Calculated properties

wurtzite-phase Ga₀.₆₇Sc₀.₃₃N (0001) layer between two grounded Zr-terminated ZrN (111) contacts, film 8 cation layers thick, zigzag-chain ordering of the rarer cation, NaCl-type ZrN coherently strained to the film, monodomain, layers numbered from the interface at the tail of P / r2SCAN+rVV10 (remark: not checked against measurements; an interface reacted) / DOS at the Fermi level in cation layer 1 0.12 per eV per cation / DOS at the Fermi level in cation layer 2 0.037 per eV per cation / DOS at the Fermi level in cation layer 3 0.0078 per eV per cation / DOS at the Fermi level in cation layer 4 0.0013 per eV per cation / DOS at the Fermi level in cation layer 5 0.0014 per eV per cation / DOS at the Fermi level in cation layer 6 0.010 per eV per cation
(101) surface of α-cristobalite SiO₂ bearing 2.4 trimethylsiloxy and 2.4 OH groups per square nanometer, C atom (in a molecule with no bond to the surface; bonded to 3 F and C) of intact adsorbed CF3COOH, θ = 0.61 nm⁻² / HSE06 ΔSCF on r2SCAN+rVV10 geometries (remark: not checked against measurements; one of several forms of this termination; at best metastable, as a reacted form is lower) / C 1s BE shift (reference: C attached to C and 3 F in CF₃COOH vapor) -1.21 eV
wurtzite AlN (P63mc), Ga on Al's site next to a vacancy of N, charge 0, spin 1/2, about C1 symmetry, nucleus: N with 4 Al at 1.87 to 1.89 Å, 4.44 Å from the atom with the most spin / hybrid DFT (HSE06) / smallest-magnitude principal value of the ¹⁴N hyperfine tensor 15.6 MHz / nitrogen-14 hyperfine interaction tensor eigenvalue with the middle absolute value 15.7 MHz / ¹⁴N hyperfine A-tensor eigenvalue with the largest absolute value 21.2 MHz / part of the ¹⁴N hyperfine constant a_iso due to core-electron spin polarization -1.44 MHz
zinc-blende ZnSe, substitutional antimony on the selenium site, -1 charge state, excluding phonon scattering by free carriers / PBEsol (partly with r2SCAN force constants) + T-matrix and Boltzmann transport (remark: the same calculation in r2SCAN missed its lab check on dopants that give free carriers; the defect's scattering is probably a little low; the change in the bonds probably reaches beyond the atoms calculated) / defect concentration at which κ_latt(300 K) is 10% below its defect-free value 6.6e+19 cm⁻³
gallium zinc oxide (amorphous, 5 Ga per 1 Zn), O atom (bonded to 2 Ga; 2.71 Å from the defect) at an O vacancy (charge 0; the missing O was bonded to 3 Ga; nearest metals Ga at 1.4 Å, Ga at 1.6 Å, Ga at 2.0 Å, Ga at 2.8 Å and Zn at 3.1 Å) / DFT (r2SCAN) (remark: not checked against measurements; a learned potential made the glass; with the core hole its sign may differ) / O 1s binding energy shift in the initial-state approximation, relative to the O mean in the pristine film -0.92 eV / ΔE_B(O 1s, initial state) with respect to the same site in the defect-free cell 0.05 eV
alpha-Al2O3 (R-3c), C on Al's site next to Mg on Al's site, charge -1, C1 symmetry / HSE06 at r2SCAN's lattice / average distance between the defect C atom and 3 neighboring O atoms 1.391 Å
ZrSi₂ (Cmcm), tantalum diffusing by the vacancy mechanism, substitutional on the Zr site, bound to V_Zr, lattice parameters c < a < b, chemical-potential bounds set by elemental phases or spontaneous vacancies, no competing compounds / optB86b-vdW on r2SCAN geometries (remark: the same calculation in r2SCAN missed its lab check; diffusion in real samples may be far faster) / activation energy of diffusion with equilibrium vacancies, Zr-rich 8.44 eV / activation energy of diffusion with equilibrium vacancies, Si-rich 6.43 eV
gaseous Ge(OMe), name: methoxogermanium / G0W0@ωB97X-D3(BJ)//ωB97X-D3(BJ) (remark: not checked against measurements) / binding energy of occupied level 1, counted from the highest, with levels of like energy grouped 7.0 eV / binding energy of occupied level 2, counted from the highest, with levels of like energy grouped 10.7 eV / binding energy of occupied level 3, counted from the highest, with levels of like energy grouped 11.1 eV / binding energy of occupied level 4, counted from the highest, with levels of like energy grouped 12.8 eV / binding energy of occupied level 5, counted from the highest, with levels of like energy grouped 13.4 eV / binding energy of occupied level 6, counted from the highest, with levels of like energy grouped 15.4 eV
La₂Si₂O₇ in the amorphous state, reaction Si-O + H2S → Si-SH + H-O of one molecule with one Si-O bond, at one 1.61 Å bond between the attacked Si (bonded to 4 O) and the leaving O (bonded to 1 Si and 2 La, at 99° and 109° to the bond), selected for its low transition state / r2SCAN on r2SCAN+rVV10 geometries (remark: not checked against measurements; a learned potential made the glass; other bonds change too; the search is unsure in glasses with a metal) / E(pre-reaction complex) − E(empty glass) − E(free molecule) 1.47 eV
β-Si₃N₄(0001) terminated with 6.0 NH₂/nm² and 6.0 NH/nm², etch step (*N)2(*NH)Si(NH2) + HF(g) + H2O(g) → (*N)(*NH)SiF(NH2) + *NH + H2O(g) (HF breaking the Si-N back bond (to *N), with H2O as the proton's relay), in-plane supercell area: 1.50 nm2 / ωB97M-V//r2SCAN+rVV10 with a CCSD(T) cluster correction (remark: r2SCAN+rVV10 missed its lab check on barriers) / E_a from the adsorbed state 2.39 eV / energy of the transition state relative to the isolated reactants 1.11 eV / energy barrier of the back reaction from the adsorbed products 0.92 eV
bromine-doped In₂O₃ (Ia-3) with [Br_O] = 1.9×10²¹ cm⁻³ (4.17% of that sublattice), neutral dopants arranged periodically, fixed undoped r2SCAN cell, without spin-orbit interaction / TASK on r2SCAN geometries (remark: not checked against measurements) / theoretical mean energy of the in-gap impurity band above the valence band maximum 0.12 eV / theoretical bottom of the impurity band in the band gap, measured from the valence band maximum 0.06 eV / theoretical upper edge of the in-gap impurity band relative to the VBM 0.17 eV / filling factor of the impurity band within the energy gap 100 % / projection of the in-gap impurity band onto the Br atom 12 % / weight of the in-gap impurity band on the neighbors of Br 2 %
tetragonal TiSrO₃ (I4/mcm), substitutional technetium on the titanium site, spin magnetic moments of 0 and 1 μB in charge states +3 and +2, respectively / DFT (r2SCAN) (remark: depends on the cell's size; may include a distortion of the host itself; such barriers missed their lab check, and real ones can be far lower) / non-radiative electron-capture barrier by Marcus theory, starting from charge state +3 0.17 eV / classical thermal barrier for hole capture from the 1D configuration-coordinate model, starting charge state +2 0.01 eV / Marcus barrier for hole capture in charge state +2 0.01 eV